Calculated properties

freestanding nanosheet of polar Pmn2_1-phase HfO2 with (011) faces and 5 cation layers, indexed on a 3.4 × 5.1 × 3.8 Å cell, 1×2 cell, with 1 × (O²⁻ added on the positive face and O²⁻ taken off on the negative face) per 87 Å² cell by one-shot HSE06 on r2SCAN+rVV10 orbitals and geometries (remark: not checked against measurements; it may have no barrier to the lower form; only metastable; the k-mesh can miss a band edge) => electron affinity E_vac − E_C (bulk E_C, surface with positive bound polarization charge) 2.52 eV, electron affinity from the bulk CBM at the negative polar surface 3.06 eV